Computed values

## HfTe5 (Cmcm)
rev-vdW-DF2 results
formation energy from the elements: -0.4 eV/atom

## LaAg2Bi2 (Cmcm)
r2SCAN+rVV10 results
formation energy from the elements: -0.5 eV/atom

## TbFeAl4 (P21/m)
DFT-r2SCAN results
formation energy from the elements: -0.3 eV/atom

## Bi2CoFeO6 (Cm)
DFT-HSE06 results
formation energy from the elements: -1.3 eV/atom

## Li3TmNi8 (R3m)
DFT-r2SCAN results
formation energy from the elements: -0.1 eV/atom

## half-Heusler TiNiSn
DFT-r2SCAN results
formation energy from the elements: -0.6 eV/atom

## Magnéli phase V5O9 (P-1)
r2SCAN+U results
formation energy from the elements: -2.5 eV/atom
measured: formation enthalpy = -3380.4 kJ/mol (298 K)

## BaY2NiO5 (Immm)
r2SCAN+U results
formation energy from the elements: -3.1 eV/atom

## Hf3Ni4As4 (Immm)
DFT-r2SCAN results
formation energy from the elements: -0.7 eV/atom

## Rb2Th2Te5 (Cmce)
r2SCAN+rVV10 results
formation energy from the elements: -1.5 eV/atom

## Fe3Sn7 (Im-3m)
DFT-r2SCAN results
formation energy from the elements: 0.2 eV/atom

## SbTeBr (Pnma)
r2SCAN+rVV10 results
formation energy from the elements: -0.4 eV/atom

## Ba4Fe4O11 (Amm2)
DFT-r2SCAN results
formation energy from the elements: -2.3 eV/atom

## Nb2FeAl3 (P6_3/mmc)
DFT-r2SCAN results
formation energy from the elements: -0.4 eV/atom

## hauerite (MnS2) (Pa-3)
DFT-r2SCAN results
formation energy from the elements: -0.7 eV/atom
measured: formation enthalpy = -53.5 kcal/mol (298 K)

## ZrGe2O6 (P4_2/mnm)
DFT-r2SCAN results
formation energy from the elements: -2.3 eV/atom